Calculated properties

reduced-density amorphous InGaZnO4 (ρ = 5.24 g cm⁻³), H atom (neighbours Zn at 1.71 Å (which has 3 O), Zn at 1.73 Å (4 O); nearest O at 2.89 and 2.97 Å) at an O vacancy holding one H (charge 0; as H on metal; the missing O was bonded to 2 In and 2 Zn; nearest metals Zn at 1.8 Å, Zn at 2.0 Å, Ga at 3.3 Å, In at 3.3 Å and In at 3.4 Å) / HSE06 on r2SCAN geometries (remark: a learned potential made the glass; it may ionize in a larger cell; this form is never the stable one in HSE06) / s-orbital spin population in the atom's PAW sphere: 0.003 electrons
2×1-reconstructed Si(100) surface with each dimer atom capped by a single hydrogen atom, reaction Si-H* + SiH3Me → Si-SiH2Me* + H2 (ligand exchange on a hydrogen-ended surface), in-plane supercell area of 1.18 nm² / HSE06-D3(BJ)//r2SCAN+rVV10 with a CCSD(T) cluster correction (remark: not checked against measurements; a state may be no true minimum) / reaction energy from isolated reactants to adsorbed products (before desorption): -0.26 eV / desorption energy E_des of the gaseous product: 0.06 eV